Simulation summary

formula; symmetry; system; method; γ_surf [J/m²]
strontium copper germanide SrCuGe3; I4mm; (111) face; r²SCAN; 0.73
Nd2NI3; C2/m; (001) surface; r2SCAN+rVV10; 0.19
Ag4Ba4Si2Te9(101) slab; Pbam; -; r²SCAN; 0.41
BeZn7In8P8S8; P1; (2-14) surface; r²SCAN; 0.54
Y2Ni4Ga3 intermetallic; Cmce; (011) face, nonmagnetic calculation; r²SCAN; 1.52
niobium lead boride Nb15PbB16; Cmm2; (001) face; r²SCAN; 2.07
Hf7Cu10 intermetallic; Cmce; (001) face; r²SCAN; 2.03
ScGe2; Cmcm; (061) surface; PBEsol; 1.21
Zr2TcAl; P4/mmm; (001) surface; r²SCAN; 1.76
ZrHg intermetallic; P4/mmm; (100) face; r²SCAN; 1.56
VCuAl2 intermetallic; P4/mmm; (001) face; r2SCAN+rVV10; 1.92
diyttrium carbide electride(0001) slab; R-3m; -; r2SCAN+rVV10; 0.97